Calculated properties

## tetragonal ZrZn3Al4 in P4/mmm
r2SCAN meta-GGA results
density: 5.12 g/cm³
energy above competing phases: 76 meV/atom
cohesive energy: 3.25 eV/atom
states at Fermi level: 0.36 per eV per atom

## monoclinic PdGa5Al3O14 in Cm
r2SCAN meta-GGA results
density: 5.26 g/cm³
cohesive energy: 5.26 eV/atom

## tetragonal MnReO5 in I-4
r2SCAN meta-GGA results
density: 5.47 g/cm³
energy above competing phases: 88 meV/atom
cohesive energy: 5.36 eV/atom

## rhombohedral CaHf(BO3)2 in R-3
r2SCAN meta-GGA results
density: 4.97 g/cm³
energy above competing phases: -2 meV/atom
cohesive energy: 6.98 eV/atom

## hexagonal TaRe4C3 in P-6m2
r2SCAN meta-GGA results
density: 17.39 g/cm³
energy above competing phases: 101 meV/atom
cohesive energy: 7.76 eV/atom
states at Fermi level: 0.29 per eV per atom

## orthorhombic MgRe2N4 in Pnnm
r²SCAN+rVV10 results
density: 10.13 g/cm³
energy above competing phases: -221 meV/atom
cohesive energy: 5.87 eV/atom

## eulytine (bismuth orthosilicate)
r2SCAN meta-GGA results
density: 6.74 g/cm³
energy above competing phases: -24 meV/atom
cohesive energy: 5.16 eV/atom
measured: density = 6.6 g/cm³ (eulytite, 298 K)

## trigonal CsCaAu2As2 in P-3m1
r2SCAN meta-GGA results
density: 7.24 g/cm³
energy above competing phases: 58 meV/atom
cohesive energy: 3.30 eV/atom
states at Fermi level: 0.29 per eV per atom

## rhombohedral Li2CdTe2 in R3m
r²SCAN+rVV10 results
density: 4.58 g/cm³
cohesive energy: 2.82 eV/atom

## rhombohedral gallium iron oxide (FeGaO3) in R-3
r²SCAN+U+rVV10 results
density: 5.83 g/cm³
energy above competing phases: 32 meV/atom
measured: FeGaO3 (phase not stated): density = 5.53 g/cm³ (Ga(2-x)Fe(x)O3 with x about 1, orthorhombic)

## orthorhombic HfTiW4Au2 in Pmma
r2SCAN meta-GGA results
density: 16.78 g/cm³
energy above competing phases: 61 meV/atom
cohesive energy: 6.44 eV/atom
states at Fermi level: 0.34 per eV per atom

## hexagonal CuBe3AlO5 in P63mc
DFT (PBEsol) results
density: 4.10 g/cm³
energy above competing phases: 5 meV/atom